DFT results

Formula	Space group	Case	Theory	Result
CsRb3TeSe	I212121	-	r2SCAN+D3(BJ)-ATM	energy of formation -1.24 eV per atom
B2 YAl	-	-	GGA-PBEsol	volume 22.7 Å³ per atom
Y2SSe2	R-3m	-	LDA	volume 25.2 Å³ per atom
Ga2TeSe	P-6m2	-	r2SCAN+D3(BJ)	volume 27.4 Å³ per atom
YMn2Zn	R3m	-	GGA-PBEsol	lowest optical phonon at the zone centre (negative if imaginary) 129.6 cm⁻¹
SrPtMg2Si	I4mm	-	r²SCAN	resistivity times mean free path, ρλ (along c) 10.56 10⁻¹⁶ Ω m²
NiPt4Al5	P4/mmm	-	PET-OMat-S (machine-learned potential)	elastic constant C44 78.31 GPa; Poisson's ratio (Hill average) 0.420
tantalum disulphide	P-3m1	on the lattice of TaSe2	r2SCAN+D3(BJ)	lowest optical phonon at the zone centre (negative if imaginary) 179.8 cm⁻¹
Si2S3	R-3m	on the lattice of Ge2S3	rVV10	lowest optical phonon at the zone centre (negative if imaginary) -87.15 cm⁻¹
Ag2ZnGeSe2S2	C2	-	HSE	hole mass (harmonic mean over directions) 0.378 m_e; energy of mixing from Ag2ZnGeS4 and Ag2ZnGeSe4 in the I-42m structure 2.477 meV/atom
La2GaSi2	Immm	-	LDA	density of states within about 0.2 eV of the Fermi level 0.671 states/eV per atom
SrAu2In5	C2/m	-	HSE	energy of formation -0.38 eV per atom